Simulation summary

crystal  symmetry  system  theory  remark  result
bare Ta(110) surface  -  surface Ta atom (bonded to 10 Ta, and to 2 Si of the adsorbate; 0.1 Å below the adsorbate-free surface's top heavy atom) beside reacted Si2Cl6 (split into ClSi (on Ta), 5 × Cl (on Ta) and Si (on Ta)), coverage 0.81 per nm²  r2SCAN on r2SCAN+rVV10 geometries  other products may be lower  Bader atomic charge q(Ta) in the electronic ground state 0.20 e; Ta Bader charge (core-hole state, incl. hole charge) -0.68 e
bare monoclinic-phase HfO$_2$ ($\bar{1}$11) substrate  -  Ta atom (in F4Ta; bonded to 4 F, and to 3 O of the surface) of reacted TaF5 (split into F4Ta (on Hf and O) and F (on Hf)), coverage 0.76 per nm²  r2SCAN on r2SCAN+rVV10 geometries  other products may be lower  Bader atomic charge q(Ta) in the electronic ground state 3.02 e; Ta Bader charge (core-hole state, incl. hole charge) 2.94 e; change in adsorbate Bader electron population from the ground state to the core-hole state (overestimates electron transfer) 0.64
amorphous Ru$_{50}$Ti$_{50}$ with one added Ta atom  -  relaxed from the largest voids, mean over sites  DFT-r2SCAN  a learned potential made the glass  Bader charge of Ta at rest 0.56 e; volume enclosed by the zero-flux surfaces around Ta at its equilibrium site 16.4 Å3; μ(Ta) at the equilibrium site 0 Bohr magnetons; nearest-neighbor distance of Ta in the relaxed structure 2.52 angstrom
interstitial Ta in organosilicate glass (SiCOH) with a CH3/Si ratio of 2/3  -  charge 0, mean over cells  DFT-r2SCAN  the glass is a bond-switching model  Q$_{Bader}$(Ta) at the initial minimum of the migration path 2.02 e; net spin moment at the start of migration 1 Bohr magnetons; shortest interatomic distance to Ta in the initial state of migration 1.78 angstrom; elastic strain energy of the glass network at the start of migration 11.93 eV
dinickel silicide  Pnma, no. 62  tantalum on the nickel site (TaNi), the lowest of the inequivalent sites  DFT-r2SCAN  -  net Bader charge of tantalum 1.21 e; Ta site moment, m(Ta) 0 Bohr magnetons; Ω$_{rel}$ 10.7 Å3; shortest tantalum-silicon distance 2.52 angstrom; shortest tantalum-nickel distance 2.60 angstrom
clean cubic TaN(100) in a distorted geometry  -  surface Ta atom (bonded to 5 N, and to Cl of the adsorbate; 0.7 Å below the adsorbate-free surface's top heavy atom) beside reacted MoOCl4 (split into Cl4Mo (on N and Ta) and O (on Ta)), coverage 0.65 per nm²  r2SCAN on r2SCAN+rVV10 geometries  the thin slab distorts; the surface is metastable, as it has a lower form; other products may be lower  Bader atomic charge q(Ta) in the electronic ground state 1.94 e; Ta Bader charge (core-hole state, incl. hole charge) 1.44 e